Computed values

crystal, space group, theory, result
Ca2LaAg2Sn2, R-3m, DFT (r2SCAN), average volume of calcium atoms by Bader partitioning 16.7 Å3; average volume of lanthanum atoms by Bader partitioning 25.2 Å3; average volume of silver atoms by Bader partitioning 28.6 Å3; average volume of tin atoms by Bader partitioning 38.1 Å3
MnCu2I4, "P-42m, No. 111", r2SCAN+U+rVV10, absolute value of the spin moment μ_S at the Mn site (SOC included) 4.50 μ_B